DFT results

crystal; theory; remark; result
Fd3̄m LaRu₂(111) with a P6₃/mmc Re(0001) overlayer; r²SCAN+rVV10; -; "work of separation 3.17 J m-2; smallest cross-interface atomic separation 2.54 Å; contact potential Vc 2.39 eV"
Ti-terminated Ti₂AlN(0001)/TiAl(101) interface; r²SCAN+rVV10; -; "work of separation 4.16 J m-2; work of adhesion Wad (at most 2γ_metal) 4.09 J m-2; equilibrium wetting angle θeq 0 deg; interfacial separation 2.34 Å"
P1̄ Nb₂Se₉(001) with a Pnma Sb₂Se₃(100) overlayer; r²SCAN+rVV10; -; "work of separation 0.21 J m-2; smallest cross-interface atomic separation 3.24 Å; potential step due to the interface dipole -0.32 eV"
Fm3̄m ZrO₂(111) with a P6₃/mmc Ta₂GaC(0001) overlayer; r²SCAN+rVV10; this method failed a lab check: work of separation; work of separation 1.84 J m-2
B-terminated NbB₂(0001)/In(101) interface; r²SCAN+rVV10; -; "work of separation 1.88 J m-2; work of adhesion Wad (at most 2γ_metal) 1.03 J m-2; equilibrium wetting angle θeq 0 deg; interfacial separation 2.37 Å"
Ta₂C(011̄2)/Sb(0001) interface; r²SCAN+rVV10; -; "work of separation 1.40 J m-2; equilibrium wetting angle θeq 0 deg; interfacial separation 2.35 Å"
P3₁21 IrGe₄(101̄1) with a P6₃/mmc Zr₃Al₃C₅(0001) overlayer; r²SCAN+rVV10; -; "work of separation 2.09 J m-2; smallest cross-interface atomic separation 2.42 Å; contact potential Vc -1.87 eV"
Rh(111) on YF3(001) (β-YF3 structure); r²SCAN+rVV10; this method failed a lab check: a work of adhesion's change between two substrates; "work of separation 0.79 J m-2; work of adhesion Wad (at most 2γ_metal) 0.79 J m-2; equilibrium wetting angle θeq 135 deg"
F4̄3m GaSb(110) with an I4̄2d AgAlTe₂(110) overlayer; r²SCAN+rVV10; -; "work of separation 1.00 J m-2; min. cross-interface atomic distance 2.65 Å; interface dipole barrier 0.05 eV"
P3̄m1 Ge₂Sb₂Te₅(0001) with a P6₃/mmc Ru(0001) overlayer; r²SCAN+rVV10; this method failed a lab check: work of separation; work of separation 1.82 J m-2
I4/mmm Pt2Si(112) on P-4m2 Ga2AsP(100) [zincblende (110)]; r²SCAN+rVV10; this method failed a lab check: work of separation; work of separation 1.96 J m-2
C2/c Ta2O5(100) on R-3 MgTiO3(01-12); r²SCAN+rVV10; -; "work of separation 2.61 J m-2; smallest cross-interface atomic separation 1.92 Å; potential step due to the interface dipole 1.83 eV"
P4/nmm LaOF(001) with a Fm3̄m AgCl(100) overlayer; r²SCAN+rVV10; -; "work of separation 0.86 J m-2; smallest cross-interface atomic separation 2.31 Å; potential step due to the interface dipole -0.64 eV"
C2/m AlNbO4(001) on F-43m CdS(100); r²SCAN+rVV10; -; "work of separation 0.50 J m-2; smallest cross-interface atomic separation 2.38 Å; potential step due to the interface dipole -0.61 eV"
Pm3̄n W(100) with a Fm3̄m TaC(100) overlayer; r²SCAN+rVV10; -; "work of separation 3.93 J m-2; smallest cross-interface atomic separation 2.28 Å; contact potential Vc -1.49 eV"
Pca2₁ HfO₂(100) with a Pnma Cd₂GeAs₄(001) overlayer; r²SCAN+rVV10; -; "work of separation 0.64 J m-2; smallest cross-interface atomic separation 2.45 Å; potential step due to the interface dipole -0.50 eV"
P4/mmm SrNb₄O₆(001) with a Fm3̄m Pd(100) overlayer; r²SCAN+rVV10; -; "work of separation 1.98 J m-2; smallest cross-interface atomic separation 2.50 Å; contact potential Vc 2.13 eV"
P4̄m2 AlGaAs₂(100) [zincblende (110)] with a Fm3̄m CeO₂(110) overlayer; r²SCAN+rVV10; -; "work of separation 2.01 J m-2; smallest cross-interface atomic separation 1.76 Å; potential step due to the interface dipole -1.75 eV"
P3̄m1 Mg₃Nb₆O₁₁(112̄0) with a Pm3̄m YZn(110) overlayer; r²SCAN+rVV10; this method failed a lab check: work of separation; work of separation 2.60 J m-2
P6422 TaSi2(0001) on Fm-3m TmN(100); r²SCAN+rVV10; this method failed a lab check: work of separation; work of separation 1.90 J m-2
Pnma SrRuO3(010) on P4/mmm FePt(001); r²SCAN+rVV10; -; "work of separation 4.61 J m-2; smallest cross-interface atomic separation 1.92 Å; contact potential Vc 0.20 eV"
Fm3̄m HfO₂(111) with a Pnma MoGe₂(001) overlayer; r²SCAN+rVV10; this method failed a lab check: work of separation; work of separation 1.59 J m-2
V₂C(110)/Au(001) interface; r²SCAN+rVV10; -; "work of separation 3.29 J m-2; work of adhesion Wad (at most 2γ_metal) 2.79 J m-2; equilibrium wetting angle θeq 0 deg; interfacial separation 1.75 Å"
I4/mmm Sr₂TiO₄(001) with a Pm3̄m NiAl(110) overlayer; r²SCAN+rVV10; this method failed a lab check: work of separation; work of separation 1.09 J m-2